{"formula": "Rb2KRuO4 (rubidium potassium ruthenium oxide)", "sg": "C2", "xc": "HSE06", "calculated Eg^dir [eV]": 2.23}
{"formula": "PdGeF6", "sg": "R-3", "xc": "GW (G₀W₀@r2SCAN)", "calculated Eg^dir [eV]": 5.69, "quasiparticle weight at the valence band maximum": 0.77, "quasiparticle renormalization factor Z at the CBM": 0.75}
{"formula": "C10H16CoN2O4S4", "sg": "P21/c", "xc": "HSE06", "calculated Eg^dir [eV]": 3.85}
{"formula": "YbO2", "sg": "C2/m", "xc": "HSE06", "calculated Eg^dir [eV]": 4.52}
{"formula": "LiSrSb (lithium strontium antimonide)", "sg": "Pnma", "xc": "HSE06", "calculated Eg^dir [eV]": 1.18, "calculated fundamental gap including spin–orbit effects [eV]": 1.00, "calculated lowest direct bandgap including spin-orbit interaction [eV]": 1.00}
{"formula": "Mn2Ti2O7", "sg": "C2/m", "xc": "r2SCAN+U", "calculated Eg^dir [eV]": 0.79}
{"formula": "calcium zirconate", "sg": "Cmcm", "xc": "HSE06", "calculated Eg^dir [eV]": 5.21, "calculated fundamental gap including spin–orbit effects [eV]": 5.20}
{"formula": "RbAgCoBr5 (rubidium silver cobalt bromide)", "sg": "C2/c", "xc": "HSE06", "calculated Eg^dir [eV]": 0.87}
{"formula": "CdHfCl6 (cadmium hafnium chloride)", "sg": "P-31c", "xc": "HSE06", "calculated Eg^dir [eV]": 5.07, "calculated fundamental gap including spin–orbit effects [eV]": 5.04, "calculated lowest direct bandgap including spin-orbit interaction [eV]": 5.04}
{"formula": "RbLi2P (rubidium lithium phosphide)", "sg": "Pmmn", "xc": "r²SCAN", "calculated Eg^dir [eV]": 1.25}
{"formula": "Li3LaSm2Se6", "sg": "C2/m", "xc": "HSE06", "remark": "4f levels left out", "calculated Eg^dir [eV]": 2.78}
{"formula": "CaAg2SnF8 (calcium silver tin fluoride)", "sg": "P2/m", "xc": "HSE06", "calculated Eg^dir [eV]": 3.23, "calculated fundamental gap including spin–orbit effects [eV]": 3.18, "calculated lowest direct bandgap including spin-orbit interaction [eV]": 3.18}
{"formula": "Ba2CaPbSe4 (barium calcium lead selenide)", "sg": "P2/m", "xc": "HSE06", "calculated Eg^dir [eV]": 2.89, "calculated fundamental gap including spin–orbit effects [eV]": 2.41, "calculated lowest direct bandgap including spin-orbit interaction [eV]": 2.52}
{"formula": "BaCoCm2O5", "sg": "Immm", "xc": "HSE06", "calculated Eg^dir [eV]": 3.07, "calculated fundamental gap including spin–orbit effects [eV]": 2.98}
{"formula": "RbCuMnS2", "sg": "I-4m2", "xc": "HSE06", "calculated Eg^dir [eV]": 3.09}
{"formula": "C4H4CuIN2S", "sg": "P-1", "xc": "r2SCAN+rVV10", "calculated Eg^dir [eV]": 0.91, "calculated fundamental gap including spin–orbit effects [eV]": 0.87}
{"formula": "RbAgNiF6 (rubidium silver nickel fluoride)", "sg": "P312", "xc": "r2SCAN+U", "calculated Eg^dir [eV]": 1.31}
{"formula": "Cs-K-Zn-Sn compound Cs3KZn2Sn2", "sg": "Pm", "xc": "HSE06", "calculated Eg^dir [eV]": 0.88, "calculated fundamental gap including spin–orbit effects [eV]": 0.89, "calculated lowest direct bandgap including spin-orbit interaction [eV]": 0.89}
{"formula": "Tl2Np2ZrSe6", "sg": "C2/m", "xc": "HSE06", "calculated Eg^dir [eV]": 1.63}
{"formula": "K2Ag2PuS4 (potassium silver plutonium sulfide)", "sg": "C2/m", "xc": "HSE06", "calculated Eg^dir [eV]": 1.35}
{"formula": "MgWO3(TeO3)", "sg": "R3", "xc": "HSE06", "calculated Eg^dir [eV]": 4.90, "calculated fundamental gap including spin–orbit effects [eV]": 4.34, "calculated lowest direct bandgap including spin-orbit interaction [eV]": 4.69}
{"formula": "LaAl3H12 (lanthanum aluminum hydride)", "sg": "R-3m", "xc": "HSE06", "calculated Eg^dir [eV]": 5.06, "calculated fundamental gap including spin–orbit effects [eV]": 4.79}
{"formula": "Ba3TmRu2O9 (barium thulium ruthenium oxide)", "sg": "P63/mmc", "xc": "HSE06", "remark": "4f levels left out", "calculated Eg^dir [eV]": 1.67}
{"formula": "Rb2SrNp2O7 (rubidium strontium neptunium oxide)", "sg": "I4/mmm", "xc": "r2SCAN+U", "calculated Eg^dir [eV]": 1.60, "calculated fundamental gap including spin–orbit effects [eV]": 1.03}